Simulation summary

LDA run on ordered CsGeICl0.5Br1.5 [P1, no. 1] finished: alloy formation enthalpy from the Cm parent compounds Cs2Ge2Cl3Br3 and Cs2Ge2I3Br3 = 3.575 meV per atom